First-principles data

[r2SCAN] O interstitial near the o-HfO₂(100)/a-SiO₂ interface, 5.6 Å into the orthorhombic HfO2 from interface 2, bonded to 3 Hf + 1 O at charge 0, bonded to 3 Hf at charge -2 (remark: one site in one model; shallow levels aren't counted): stable charge state (EF at VBM of orthorhombic HfO₂) = 0.00 e, most stable charge state for EF at the conduction band minimum of orthorhombic HfO₂ = -2 e
[HSE06] O vacancy near the interface of orthorhombic HfO₂(100) on amorphous Al₂O₃, 3.9 Å from interface 2 in a-Al₂O₃, coordinated by 3 Al (remark: one site in one model; shallow levels aren't counted; a nearby site is lower; a lower state of another sort isn't counted; includes a wider rearrangement of the stack; a lower structure may be missing): stable charge state (EF at VBM of orthorhombic HfO₂) = 2 e, most stable charge state for EF at the conduction band minimum of orthorhombic HfO₂ = 0.00 e